| compound | system | functional | remark | binding energy (positive if bound) relative to interstitial H 9.5 Å into the Si0.75Ge0.25 (Fermi level at the VBM of Si0.75Ge0.25) [eV] | binding energy (positive if bound) relative to interstitial H 9.5 Å into the Si0.75Ge0.25 (Fermi level at mid-gap of Si0.75Ge0.25) [eV] | binding energy (positive if bound) relative to interstitial H 9.5 Å into the Si0.75Ge0.25 (Fermi level at the CBM of Si0.75Ge0.25) [eV] |
|---|---|---|---|---|---|---|
| Si dangling bond (backed by two Si and one Ge) with added H near the interface of nitrided SiO2 on Si0.75Ge0.25(110) strained to Si | located in Si0.75Ge0.25, interface 2 at a distance of 1.0 Å | r²SCAN | one site in one model; a lower structure may be missing; the same calculation in HSE06 missed its lab check | 2.31 | 2.59 | 2.24 |